Calculations on MgPdO3 [R-3, rhombohedral] (wavelength: 193) with DFT-HSE06 yield a refractive index n at 193 nm from the HSE06 band structure of 1.16 and a Δn at 193 nm (HSE06 bands) of 0.359.